DFT results

When Cu substituting for Au in Sr2Au (space group I4/mcm) (1 in 8) is calculated with LDA (remark: doubtful: it includes the strain energy of another functional's geometry), the energy of substitution is 1.84 eV. We ran HSE06 on antimony replacing germanium (Sb_Ge) in SrMg2Zn2Ge2 (space group R-3m) (substituted fraction x = 1/8) (remark: doubtful: it includes the strain energy of another functional's geometry) and found that its energy of substitution is 0.12 eV. When antimony replacing selenium (Sb_Se) (next to 2 Cd, 1 Hg and 1 Zn) in Cd3Hg3Zn2Se8 (space group Cmm2) (substituted fraction x = 1/16) is calculated with MACE-MPA-0 (machine-learned potential), the energy of substitution is 1.52 eV. When Fe substituting for Mn (next to 8 Mn) in Mn3Co (space group Fm-3m) (1 in 24) is calculated with PET-OMat-S (machine-learned potential), the energy of substitution is 0.17 eV. When sulfur replacing selenium (S_Se) (site 1 of 2) in Sc3SbSe2 (space group C2/c) (substituted fraction x = 1/12) is calculated with r²SCAN, the energy of substitution is -0.57 eV. When arsenic replacing phosphorus (As_P) (site 7 of 7) in In4Ga3P7 (space group R3m) (substituted fraction x = 1/21) is calculated with PBEsol (remark: doubtful: it relaxed to a cell whose proportions differ from the given one's by over 8%), the energy of substitution is 0.16 eV. We ran LDA on zinc replacing gold (Zn_Au) (next to 6 Al and 3 Sc) in ScAuAl (space group P-62c) (substituted fraction x = 1/12) (remark: doubtful: it includes the strain energy of another functional's geometry) and found that its energy of substitution is 1.13 eV. We ran PBEsol on scandium replacing tin (Sc_Sn) in Sn2TiO4 (space group P42/mbc) (substituted fraction x = 1/8) and found that its energy of substitution is -3.11 eV. When germanium replacing phosphorus (Ge_P) in AgZnPS4 (space group I-4) (substituted fraction x = 1/5) is calculated with PBEsol+D3(BJ) (remark: doubtful: it includes the strain energy of another functional's geometry), the energy of substitution is 0.55 eV. We ran r²SCAN on tungsten replacing niobium (W_Nb) in NbAs2 (space group C2/m) (substituted fraction x = 1/16) (remark: doubtful) and found that its energy of substitution is 1.53 eV. We ran PBEsol on carbon replacing phosphorus (C_P) (site 4 of 6) in Ga5Al3P6As2 (space group Cm) (substituted fraction x = 1/12) and found that its energy of substitution is 2.80 eV. We ran PBEsol on scandium replacing strontium (Sc_Sr) (9-fold site) in Ruddlesden–Popper Sr3V2O7 (substituted fraction x = 1/12) (remark: doubtful) and found that its energy of substitution is 0.07 eV.